First-principles data

Task: estimate the DFT (LDA) result for the (010) facet of MgCdS$_2$ (Cm, no. 8) (10.2 Å film) (remark: doubtful: it includes the strain energy of another functional's geometry).
Answer: surface energy per unit area 0.6 J/m2

Q: What does BEEF-vdW give for the (001) facet of PbTe$_2$ (Pnnm, no. 58) (9.5 Å film) (remark: doubtful: it includes the strain energy of another functional's geometry)?
A: The surface energy per unit area is 0.2 J/m2.

Task: estimate the DFT-r2SCAN result for the (100) facet of WTaAs$_3$ (C2/m, no. 12) (11.0 Å film).
Answer: surface energy per unit area 0.7 J/m2

Q: What does DFT-r2SCAN give for the (100) facet of BaAuZnGa$_2$ (I$\bar{4}$m2, no. 119) (6.9 Å film)?
A: The surface energy per unit area is 0.8 J/m2.

Q: What does DFT-HSE06 give for the (100) facet of Zr$_4$TaC$_4$ (I4/m, no. 87) (10.9 Å film) (remark: doubtful: it includes the strain energy of another functional's geometry)?
A: The surface energy per unit area is 2.4 J/m2.

Q: What does BEEF-vdW give for the (100) facet of Nb$_2$RhCo$_2$ (P4/mbm, no. 127) (13.5 Å film) (remark: doubtful: it includes the strain energy of another functional's geometry)?
A: The surface energy per unit area is 2.7 J/m2.

Task: estimate the DFT-r2SCAN result for the (110) facet of Al$_2$GeSe (I$\bar{4}$2d, no. 122) (10.1 Å film).
Answer: surface energy per unit area 0.7 J/m2

Q: What does DFT-r2SCAN give for the (11$\bar{2}$0) facet of Pt$_2$CuIn$_4$ (R$\bar{3}$m, no. 166) (6.4 Å film)?
A: The surface energy per unit area is 0.9 J/m2.

Task: estimate the PET-OMat-S (machine-learned potential) result for the (010) facet of Sc$_2$SbBi (Pbcm, no. 57) (3.6 Å film).
Answer: surface energy per unit area 0.6 J/m2

Task: estimate the MACE-MPA-0+D3(BJ) (machine-learned potential) result for the (010) facet of In$_3$BAs$_2$Sb$_2$ (Cm, no. 8) (6.3 Å film).
Answer: surface energy per unit area 0.6 J/m2

Q: What does DFT (LDA) give for the (10$\bar{1}$0) facet of Pb$_3$Sn$_3$S$_2$Se$_4$ (P$\bar{3}$m1, no. 164) (7.3 Å film) (remark: doubtful: it includes the strain energy of another functional's geometry)?
A: The surface energy per unit area is 0.5 J/m2.

Q: What does DFT-PBEsol give for the (11$\bar{2}$0) facet of Co$_2$Cu$_5$ (R$\bar{3}$m, no. 166) (6.2 Å film)?
A: The surface energy per unit area is 2.2 J/m2.

Task: estimate the GAM result for the (010) facet of CuHgSI (Pna2$_1$, no. 33) (12.5 Å film) (remark: doubtful: it includes the strain energy of another functional's geometry).
Answer: surface energy per unit area 0.2 J/m2

Task: estimate the DFT-r2SCAN result for the (010) surface of InAl3As3Sb (Cm) (8.3 Å film).
Answer: surface energy per unit area 0.7 J/m2

Q: What does DFT-HSE06 give for the (100) facet of NbPd$_8$ (I4/mmm, no. 139) (12.4 Å film) (remark: doubtful: it includes the strain energy of another functional's geometry)?
A: The surface energy per unit area is 1.8 J/m2.

Task: estimate the DFT-PBEsol result for the (110) facet of SmPtSi (I4$_1$md, no. 109) (5.9 Å film).
Answer: surface energy per unit area 1.3 J/m2

Q: What does DFT-HSE06 give for the (110) facet of Pd$_2$ZnIn (Fm$\bar{3}$m, no. 225) (8.9 Å film) (remark: doubtful: it includes the strain energy of another functional's geometry)?
A: The surface energy per unit area is 1.0 J/m2.

Task: estimate the DFT-r2SCAN result for the (11$\bar{2}$0) facet of RaGaAs (P3m1, no. 156) (6.5 Å film).
Answer: surface energy per unit area 0.4 J/m2

Q: What does DFT-r2SCAN give for the (110) facet of SrCa$_2$Al (P4/mmm, no. 123) (8.0 Å film)?
A: The surface energy per unit area is 0.5 J/m2.

Q: What does SevenNet-0 (machine-learned potential) give for the (11$\bar{2}$0) facet of CaNiSi$_2$ (P6$_3$/mmc, no. 194) (3.8 Å film)?
A: The surface energy per unit area is 0.9 J/m2.

Task: estimate the DFT-PBEsol result for the (10-10) surface of MgCd2Zn3S6 (P31m) (11.7 Å film).
Answer: surface energy per unit area 0.4 J/m2

Task: estimate the DFT-HSE06 result for the (10$\bar{1}$0) facet of In$_3$Se (R$\bar{3}$m, no. 166) (6.8 Å film) (remark: doubtful: it includes the strain energy of another functional's geometry).
Answer: surface energy per unit area 0.3 J/m2

Task: estimate the DFT-r2SCAN result for the (100) facet of Ba$_5$Mg (C2/m, no. 12) (13.6 Å film).
Answer: surface energy per unit area 0.3 J/m2

Q: What does DFT-PBEsol give for the (10-10) surface of Ti5Ru (P63/mmc) (9.4 Å film)?
A: The surface energy per unit area is 1.8 J/m2.